Formula; Space group; System; Theory; Remark; Result
oxygen vacancy (V_O) in the vicinity of the HfO₂/GaN(0001) interface; -; interface 1, GaN (0001) (Ga face)/amorphous HfO₂, d = 3.7 Å into the HfO₂, site bonded to 3 Hf atoms, Fermi level at the VBM of GaN, against O₂ molecules; hybrid DFT (HSE06); "one site in one model; includes a wider rearrangement of the stack; not converged with the cell's size; a lower structure may be missing; not checked against measurements"; E_f (q = +2) -1.57 eV
amorphous HfAl2O5; -; reaction Hf-O + H2 → Hf-H + H-O of one molecule with one Hf-O bond, at one 2.09 Å bond picked for a low transition state, with the attacked Hf bonded to 6 O, and the leaving O to 2 Al and 1 Hf at angles of 99° and 111° to the bond; transition-state theory on r2SCAN+rVV10; "not checked against measurements; a learned potential made the glass; other bonds change too; the search is unsure in glasses with a metal; rough, as the saddle's unstable mode wasn't resolved; the attacked bond doesn't fully break; no tunnelling or back reaction"; "decadic logarithm of the rate in s⁻¹, normalised per bond, with the dissolved molecules in equilibrium with 1 bar of gas at 400 °C -4.9; decadic logarithm of the rate in s⁻¹, normalised per bond, with the dissolved molecules in equilibrium with 1 bar of gas at 900 °C -0.4"
surface-hydroxylated m-ZrO₂(001) having 7.5 bridging hydroxyls (OH) per nm² and then taking up 7.5 HCl/nm²; -; removal of one surface atom as H2O(g), cell area 1.07 nm²; HSE06//r2SCAN+rVV10; "not checked against measurements; a rebuilt layer, which a real surface needn't reach; an upper bound"; removal energy of the most easily removed site found, with surface species providing any ligands 1.13 eV
a-InGaZnO (In:Ga:Zn = 2:1:2); -; "O atom (bonded to 3 Ga; to 1 In and 2 Ga without the defect; 3.75 Å from the defect) at interstitial H (charge -1; as a hydroxyl; nearest metals Ga at 2.3 Å, Zn at 2.4 Å, In at 2.9 Å, Zn at 3.1 Å and In at 3.3 Å)"; DFT (r2SCAN); "such values missed their lab check; a learned potential made the glass; the structure isn't a minimum in HSE06; metals trap two of the electrons, and in HSE06 such forms are almost never as stable as charge +1; includes a lasting rearrangement of the glass"; "¹⁷O NMR quadrupolar coupling parameter C_Q 6.32 MHz; asymmetry parameter of the nuclear quadrupole interaction 0.36"
cubic TiN; No. 225; interstitial P (Pᵢ) diffusion, at the rate-limiting saddle point for three-dimensional migration, P adjacent to 2 N and 2 Ti, while at equilibrium P replaces one N and pushes it off its site; DFT (r2SCAN); -; "lower P vibrational frequency ħω normal to the jump path in a rigid host lattice 35 meV; ħω of P (stiffer of two modes perpendicular to the path, fixed host) 88 meV"
SiO₂ on pseudomorphic Si₀.₇₅Ge₀.₂₅(110) with the in-plane lattice constant of Si; -; Si dangling bond (backed by three Si, a centre of the Pb family) near the interface, 0.9 Å into the Si0.75Ge0.25 from interface 1, total charge 0, reaction: Si• + H2S → Si-SH + H; RPBE; "one path at one site in one model; the bonds that change differ from those named; the released atom ends up bonded, not free; the products have a lower arrangement; not checked against measurements"; final-state energy relative to the isolated neutral dangling bond and gas-phase H₂S 1.31 eV
complex of hydrogen with silicon-site boron close to where Si₄O₅N₂ meets (001)-oriented Si; -; 1.1 angstroms inside the silicon from interface 1; hybrid DFT (HSE06); one site in one model; M_tot (spin) for charge state +2 0.00 μB
low-cristobalite SiO₂ (101) facet carrying trimethylsilyloxy groups at 2.4/nm² and OH at 2.4/nm²; -; "C atom (in a molecule with no bond to the surface; bonded to 2 O and C) of intact adsorbed CF3COOH, adsorption density 0.61 nm⁻²"; r2SCAN ΔSCF on r2SCAN+rVV10 geometries; "its lab check passed, but had no case like this; one of several forms of this termination; at best metastable, as a reacted form is lower; less sure, as electrons probably drifted into a level that the hole pulls down"; C 1s core-level binding energy (CLBE, from the surface's pre-adsorption vacuum level, aligned to one measured peak) 294.89 eV
HfCp(NH)Cl adsorbed on Hf/N-terminated HfN(100); -; -; rev-vdW-DF2; -; "net QTAIM charge on the adsorbate -0.64 e; work function shift on adsorption at 1 adsorbate per 1.03 nm² 0.15 eV; highest harmonic vibrational frequency of the adsorbate 3437 cm^-1"
hydroxylated alpha-phase Al₂O₃ (0001) with 15.3 × 10¹⁴ bridging OH groups per cm²; -; "C atom (in a molecule with no bond to the surface; bonded to 2 C and 2 Co) of intact adsorbed dicobalt hexacarbonyl tert-butylacetylene, adsorption density 0.73 nm⁻²"; r2SCAN+rVV10; -; "shortest C–C bond 1.34 angstrom; longest C–C bond length 1.50 angstrom; interatomic distance between bonded C and Co atoms 1.98 angstrom; height relative to the topmost heavy atom of the surface before adsorption 3.8 angstrom"
W self-diffusion along the coherent interface of W(001) with TiN(001); -; 1:1 coincidence cell, rotation angle 0°, TiN strained by 5.9% and 5.9%; DFT-PBEsol; "the same calculation in r2SCAN missed its lab check; an idealized interface"; "sum of migration energy along [010] and any defect formation energy 5.54 eV; sum of migration energy along [-100] and any defect formation energy 5.54 eV"
amorphous Al2O3 between Mo(110) electrodes with 6.2 more O per nm²; -; "Mo atom (bonded to 1 O at 2.06 Å and 9 Mo at 2.59 to 3.24 Å; 4.3 Å from the defect's centre; in the electrode's outer plane) at N on O's site (1.0 Å outside the electrode's outer plane) in a stack"; LAK ΔSCF on r2SCAN geometries; "atoms' shifts narrowly missed their lab check; one small model of the interface; the stack has a lower, rebuilt form; includes a wider rearrangement of the stack; atoms move off their sites"; "Mo 3d5/2 BE (vs. EF, calibrated to one measured line) 228.02 eV; Mo 3d core-level shift relative to the mean binding energy inside the defect-free electrode -0.10 eV"
InP(110) (clean surface); -; "F atom (in F3S, which has no bond to the surface; bonded to S; F-S 1.53 Å) of reacted SF6 (split into F3S (with no bond to the surface), 2 × F (on In) and F (on P)), adsorption density 0.68 nm⁻²"; PBEsol ΔSCF on r2SCAN+rVV10 geometries; "not checked against measurements; other products may be lower; less sure, as electrons probably drifted into a level that the hole pulls down; a charge-transfer final state, so the main line may lie higher"; F 1s BE shift (reference: F attached to S in SF₆ vapor) -1.76 eV
SiHCl₃* → SiCl₃* + H* on Cl-precovered Co/Si-terminated CoSi(100) (8.5 Cl/nm²); -; A = 1.17 nm²; r2SCAN+rVV10//rev-vdW-DF2; "the same calculation in rev-vdW-DF2 missed its lab check on clean surfaces' barriers; the layer rearranges into a higher form than its reference, and a lower one may exist; the slab's lower magnetic state isn't used; it binds differently on the clean surface; the clean surface's value is doubtful"; ΔETS relative to the clean surface (gas-phase reference for both) 2.79 eV
a shorted capacitor of tetragonal (P4mm) BaTiO3 (001) on SrO-ended SrRuO3(001) and under Al(001); -; 17 cation planes thick, ending in TiO2, cubic perovskite SrRuO3 and fcc Al strained to fit the film, abrupt single-domain model, polarized away from the top interface, reached by spontaneous reversal from the opposite polarity, planes counted from the interface that the polarization points away from; r2SCAN+rVV10; "not checked against measurements; an electrode reconstructed"; "DOS at the Fermi level in cation layer 1 0.64 per eV per cation; DOS at the Fermi level in cation layer 2 0.0084 per eV per cation; DOS at the Fermi level in cation layer 3 0.46 per eV per cation; DOS at the Fermi level in cation layer 4 0.0044 per eV per cation; DOS at the Fermi level in cation layer 5 0.25 per eV per cation; DOS at the Fermi level in cation layer 6 0.0024 per eV per cation"
4H-SiC; -; Sc-vacancy pair (Sc_Si–V_Si), both on k sites of Si, spin moment 2 μB in charge state -1 and 3 μB in charge state -2, metastable in charge state -2; r2SCAN + one-dimensional multiphonon theory with HSE06 coupling; "the same atoms are lower as another defect; the spin is unsure; a lower electronic state was found; the pair isn't bound at some charges; the carrier changes its orbital on the way; one vibration describes it poorly; such values missed their lab check badly, and real capture can be far faster"; direct multiphonon-emission cross section for conduction-band electron capture at 300 K, q = -1 1.3e-18 cm²
bare NiSi(010), in the setting Pnma, whose b is the shortest axis; -; "surface Ni atom (bonded to 3 Si, and to Si of the adsorbate; 0.1 Å below the adsorbate-free surface's top heavy atom) beside intact adsorbed SiH2, coverage 0.89 per nm²"; r2SCAN on r2SCAN+rVV10 geometries; "the thin slab distorts; the surface is metastable, as it has a lower form; at best metastable, as a reacted form is lower; a bond of the surface opens"; "net Bader charge of the nickel atom in the ground state -0.48 e; atoms-in-molecules (AIM) charge on Ni with the core vacancy present and its charge counted -0.11 e"
monoclinic HfO2; P21/c; interstitial Fe, charge +2, 2 unpaired electrons, no free-carrier scattering, 1e20 defects/cm³, averaged over directions; PBEsol (partly with r2SCAN force constants) + T-matrix and Boltzmann transport; "the same calculation in r2SCAN missed its lab check on dopants that give free carriers; the defect's scattering is probably a little low; leaves out scattering by the defect's spin or reorientation; the host's anharmonic force constants fit less well than usual; sensitive to a small gap between the defect's levels"; "LTC at 300 K with a 20 nm boundary MFP 4.62 W/m·K; LTC at 300 K with a 100 nm boundary MFP 6.97 W/m·K; LTC at 300 K with a 1000 nm boundary MFP 9.65 W/m·K"
Si(111), with one H on each top Si atom; -; "etch step F2(g) → F (on a further Si) + F (on the site's own Si), with the surface's Si-Si (the named bond) and Si-Si parted, and Si-H formed (the first reaction of F2 near the Si-Si back bond of (*Si)2SiF2; once the site has reacted with 1 HF), 1.15 nm² cell"; HSE06-D3(BJ)//r2SCAN+rVV10 with a ωB97M-V cluster correction; not checked against measurements; binding energy of the reactant on the surface before reaction (negative if bound) -0.07 eV
polar tetragonal (P4mm) PbZr₀.₅Ti₀.₅O₃(001) slab between the (001) faces of two short-circuited iridium electrodes; -; 16 cation planes thick, ending in (Zr,Ti)O2 below and PbO above, ordered alloy, fcc Ir strained to fit the film, abrupt single-domain model, polarized away from the top interface; RPBE on r2SCAN+rVV10 geometries; "not checked against measurements; a band edge is near the Fermi level in r2SCAN+rVV10, so carriers may spill into the film"; out-of-plane E-field in the film (negative if depolarizing) -3.8 MV/cm
layered hexagonal phase of AlN containing calcium at 8.33% and zirconium at 8.33% of the cation sites, constrained to stay flat; -; 0% biaxial strain relative to the wurtzite phase's (0001) plane, one Al₄₀Ca₄Zr₄N₄₈ SQS cell; DFT-PBEsol; not checked against measurements; energy referenced to the wurtzite film 319.6 meV per formula unit
metathesis reaction VCl₄ + Zn(C₂H₅)₂ → V(C₂H₅)Cl₃ + Zn(C₂H₅)Cl in the gas phase; -; -; CCSD(T)//ωB97X-D3(BJ); not checked against measurements; ΔrH(298 K) -56.0 kJ mol⁻¹
Ge(100)(2×1) with two H atoms per dimer (one on each Ge); -; etch step (*Ge)2(*GeH)Ge(CH3) + H2O(g) → (*Ge)2Ge(CH3)(OH) + *GeH2 (H2O breaking the Ge-Ge dimer bond), in-plane cell area of 1.28 nm²; r2SCAN+rVV10; its k-points omit Γ, so the gap may be too wide; "slab HOMO energy vs. vacuum before the reaction step -4.78 eV; lowest unoccupied orbital energy of the initial slab on the absolute vacuum scale -3.39 eV"
ZnO; -; Re-on-Zn substitution, total spin moment of 1 μB in the +4 charge state and 2 μB in the +3 charge state; DFT (r2SCAN); "an unsure charge correction; one charge would lose its carrier to a band; such barriers missed their lab check, and real ones can be far lower"; height of the crossing point above the initial-state minimum in the configuration coordinate diagram, hole capture at q = +3 0.60 eV